Formula, System, Method, Remark, Segregation energy from the film's middle (negative if favorable) [eV per Y]
unsupported 6-cation-layer (001) slab cleaved from ferroelectric o-ZrO₂ (Pca21), "polarization along c, 1×2 surface cell, positive and negative polar surfaces bearing 2 OH⁻ and 2 H⁺ respectively, Y-doped (2 on Zr sites, with 1 O vacancy, per 53 Å² cell), dopants in the surface cation layer on the negative side", one-shot HSE06 on r2SCAN+rVV10 orbitals and geometries, the same calculation in r2SCAN+rVV10 missed its lab check; includes a lasting rearrangement of the host; the doped film is only metastable with the dopants in the middle; includes a rearrangement of a face with the dopants in the middle, -0.185